HfO2/SiO2 gate stack on Si0.75Ge0.25(001) biaxially strained to Si, O atom (bonded to 2 Si at 1.61 to 1.65 Å with an angle of 143°; 4.2 Å from the defect's centre; 0.6 Å into the amorphous SiO2 from the Si0.75Ge0.25/SiO2 interface at the channel's upper face) at a Si vacancy with added H (charge -1; 2.6 Å into the Si0.75Ge0.25 from the Si0.75Ge0.25/SiO2 interface at the channel's upper face) in a stack by PBEsol ΔSCF on HSE06 geometries (remark: atoms' shifts narrowly missed their lab check; one small model of the interface; the alloy is an ordered stand-in) -> core-level O 1s binding-energy shift (relative to the same atom without the defect) -0.17 eV, initial-state part of the O 1s shift (relative to the same atom without the defect) -0.06 eV, final-state (screening) part of the O 1s shift (relative to the same atom without the defect) -0.11 eV
alpha-quartz silica in P3221, complex formed by sulfur on the oxygen site and aluminum on the silicon site, charge +2, spin 1/2, about C1 symmetry by HSE06 -> net spin on all the Al atoms 0.00 electrons, net spin on all the O atoms 0.27 electrons, net spin on all the S atoms 0.73 electrons, net spin on all the Si atoms 0.00 electrons